crystal	symmetry	case	functional	result	measured
ordered SnSi₁.₅Ge₁.₅C	R3m, no. 160	-2.4% (0001) biaxial strain	DFT (PBEsol)	out-of-plane strain normal to (0001) 1.806 %	-
Fe₄YSi	P6/mmm, no. 191	-	DFT (PBE)	net spin moment 0.00 μB per atom	-
Lu4Ti3O12	R-3	at 16 GPa	DFT (r2SCAN)	calculated E_gap 3.17 eV	-
Li3Mg3Ag2	Amm2	-1% biaxial strain in the (001) plane	PET-OMat-S (machine-learned potential)	strain energy per atom 0.686 meV per atom; mean in-plane normal stress in the tension-positive convention -0.598 GPa	-
CoNiGeSi	Pm	-1.6% uniaxial strain along [100]	RPBE	average volume per atom 13.1 Å^3/atom	-
Hf₂ZrBa₃O₉	P4/mmm, no. 123	-	r2SCAN+rVV10	calculated E_gap 3.80 eV	-
Ge3Si	C2/m	+1% uniaxial strain along [001]	DFT-LDA	average volume per atom 21.6 Å^3/atom	-
TiMgO₃	R3c, no. 161	keeping the MgSiO₃ lattice	SCAN	calculated direct band gap 4.288 eV	unstrained TiMgO3 (R-3): band gap 3.7 eV (298 K)